dried amorphous SiO2 substrate with exposed, strained silicon sites and 1.4 × 10¹⁴ free OH groups per cm², C atom (in C2H5; bonded to 2 H and C, and to Si of the surface) of reacted AlEt3 (split into C4H10Al (on O) and C2H5 (on Si)), adsorption density 0.69 nm⁻² by HSE06 ΔSCF on r²SCAN+rVV10 geometries (remark: its lab check passed, but had no case like this; one small patch, and a learned potential made the glass; the surface is metastable, as it has a lower form; other products may be lower) => binding energy E_b of the carbon 1s level with respect to the vacuum level of the surface without adsorbates (calibrated to one measured line) 290.34 eV